Simulation summary

tetragonal BaAg2Br8 (I422)
functional: r2SCAN
remark: doubtful: it relaxed to a cell whose proportions differ from the given one's by over 8%
CBM effective mass: 0.68 m0

rhombohedral MgYScHfO6 (R3), (0001) biaxial strain, ε = -1.2%
functional: PBEsol
remark: without LO-TO splitting
ω_max(Γ): 673 cm-1

Ga6Se5S (P3m1)
functional: GW (G0W0@HSE06)
computed direct band gap: 2.440 eV

ZrTe (P-6m2)
functional: GAM
remark: without LO-TO splitting
ω_max(Γ): 204 cm-1